First-principles data

Sc2Zn2O5 (space group R3m), neutral Zn-on-Sc antisite (Zn_Sc) (5-fold site), 36 atoms/cell / r2SCAN+rVV10 / M_tot per cell: 1 Bohr magnetons / largest local magnetic moment (spin contribution): 0.216 Bohr magnetons
In2B2As3Sb (space group P1) / HSE03 / computed band gap Eg: 0.0 eV
IrNi (space group R-3m), (10-10) facet, 6.1 Å slab / DFT (r2SCAN) / electron work function: 5.1 eV
Ti6PdSn (space group Pm-3), neutral Ti-on-Sn antisite (Ti_Sn), 32 atoms/cell / hybrid DFT (HSE06) / electronic DOS in a window of about ±0.4 eV centered on the Fermi energy: 0.907 states/eV per atom
WCr2PtN (space group P4/mmm), neutral W vacancy (V_W), 40 atoms/cell / PBEsol+DMFT / largest paramagnetic-state d-shell local moment at long times: 2.550 Bohr magnetons / largest unscreened (instantaneous) d-shell local moment: 3.067 Bohr magnetons
Sc3Ga (space group Pm-3m) / r2SCAN+SOC / electronic DOS in a window of about ±0.2 eV centered on the Fermi energy: 1.669 states/eV per atom / mean magnitude of the group velocity on the Fermi surface: 2.002 10⁵ m/s
Au3InSb2 (space group I4/mmm) / BEEF-vdW (remark: doubtful: it includes the strain energy of another functional's geometry) / E_f: 0.0 eV per atom
scandium oxide fluoride (space group Pnma), substitutional N impurity at the O site (N_O), 1/16 substitution / AM05 (remark: doubtful: it includes the strain energy of another functional's geometry) / ΔE_sub: 5.8 eV
Ca2SiS4 (space group Fddd) / hybrid DFT (HSE06) / unit cell dimension a: 7.460 Å / cell length b: 12.05 Å / c: 15.11 Å / ρ: 2.312 g/cm3 / average distance from each atom to its closest neighbor: 2.324 Å / shortest interatomic distance: 2.126 Å
Ba3Au3In6Si2Ge (space group Fmm2) / WC (remark: doubtful: it includes the strain energy of another functional's geometry) / alloy formation enthalpy from the I4mm parent compounds BaAuIn2Ge and BaAuIn2Si: 0.090 meV/atom
Cu3AsS4 (space group P-43m), neutral As-on-S antisite (As_S), 32 atoms/cell / DFT (r2SCAN) / electronic DOS in a window of about ±0.4 eV centered on the Fermi energy: 0.383 states/eV per atom
Ta2VO6 (space group P42/mnm), Al substituting for V, 1 in 4 / PBEsol+DMFT (remark: not the ground state) / largest paramagnetic-state d-shell local moment at long times: 2.886 Bohr magnetons / largest unscreened (instantaneous) d-shell local moment: 2.993 Bohr magnetons
Ti2W2Co2NiPt (space group Cmmm) / optPBE-vdW / computed band gap Eg: 0.0 eV
Ti2WMn3 (space group P4/mmm), substitutional Fe impurity at the Mn site (Fe_Mn) (8-fold site), 8.33% Fe doping / DFT-PBEsol / unit cell dimension a: 2.945 Å / c: 8.840 Å / ⟨d⟩ from the doped site to its 8 NNs: 2.534 Å / relative change in volume per atom: -0.274 %
AcPtI, substitutional Br impurity at the I site (Br_I) in a sheet, 5.56% Br doping / HSE12 (remark: doubtful: the step to a band edge, which was taken from another method's bands, may not hold here) / computed largest eigenvalue gap in the neighborhood of the Fermi level: 1.126 eV / computed energy gap between occupied and unoccupied states: 1.126 eV
ScMnGe (space group P4/nmm) / hybrid DFT (HSE06) / electronic DOS in a window of about ±0.2 eV centered on the Fermi energy: 0.350 states/eV per atom / degree of spin polarisation around EF: -56.40 % / largest local magnetic moment (spin contribution): 3.836 Bohr magnetons
Ti2Rh (space group I4/mmm), Sn substituting for Ti, 1 in 18 / DFT-PBEsol / electronic DOS in a window of about ±0.4 eV centered on the Fermi energy: 0.687 states/eV per atom
Zr4Sn2CN (space group P-3m1) / DFT (LDA) (remark: doubtful: it includes the strain energy of another functional's geometry) / E_f: -1.1 eV per atom
Mn3Pd12Sb (space group P4/mmm), neutral Sb-on-Mn antisite (Sb_Mn) (site 2 of 2), relative to the pure elements, supercell of 32 atoms / MACE-MPA-0 (machine-learned potential) / ΔEf: -0.7 eV
Y2IrNiB2N2 (space group P-4m2) / DFT (LDA) / electronic DOS in a window of about ±0.4 eV centered on the Fermi energy: 0.285 states/eV per atom
TiNbWN3 (space group P3m1), neutral Ti-on-W antisite (Ti_W), 24 atoms/cell / DFT (r2SCAN) / average outward displacement of the defect's nearest neighbors: 0.009 Å / maximum host-atom displacement: 0.023 Å
K4H3F (space group I4/mmm) / DFT-PBEsol / Debye temperature (elastic): 319.9 K
KTaS5 (space group P21/c) / RS-DDH / computed largest eigenvalue gap in the neighborhood of the Fermi level: 2.713 eV / computed energy gap between occupied and unoccupied states: 2.713 eV
barium titanium oxide (space group P21/m) / hybrid DFT (HSE06) / computed band gap Eg: 5.3 eV [experiment: BaTiO3 (perovskite, P4mm): band gap = 3.3 eV (approximate)]
In4SnSe8 (space group R3m), Br substituting for Se (next to 3 In), 1 in 16 / hybrid DFT (HSE06) / computed energy gap between occupied and unoccupied states: 0.000 eV
Au9In3Bi2Sb (space group R3) / DFT (r2SCAN) / ρ: 12.82 g/cm3 / average distance from each atom to its closest neighbor: 2.767 Å / unit cell dimension a: 8.062 Å / c: 18.34 Å / Bi–neighbour distance averaged over the 11 closest atoms: 3.232 Å / Sb–neighbour distance averaged over the 11 closest atoms: 3.198 Å
LiAg2SbSe4 (space group I-4) / GW (G0W0 from HSE06) / computed energy gap between occupied and unoccupied states: 1.280 eV
In2GaAl3Sb6 (space group Pm), Ge substituting for Sb (site 4 of 6), 1 in 24 / r2SCAN+rVV10 / computed largest eigenvalue gap in the neighborhood of the Fermi level: 0.758 eV / computed energy gap between occupied and unoccupied states: 0.000 eV
RhAgTe4 (space group P2/m) / DFT (r2SCAN) / cell volume per atom: 27 Å³/atom
Ti8Ge4AlSnPb2 (space group C2/m) / DFT (r2SCAN) (remark: doubtful: the cell and its end members may not have kept one structure) / alloy formation enthalpy from the P2/m parent compounds Ti4Ge2SnPb and Ti4Ge2AlPb: -0.098 meV/atom
ordered In0.5Al0.5BN2 (space group Pm), neutral Al-on-In antisite (Al_In), relative to the pure elements, supercell of 32 atoms / LAK (remark: doubtful: it includes the strain energy of another functional's geometry) / ΔEf: -4.2 eV
Rh2InP (space group Pmmn), (1 0 0) facet, 5.3 Å slab / PET-OMAD-S (machine-learned potential) / γ_surf: 1.5 J/m2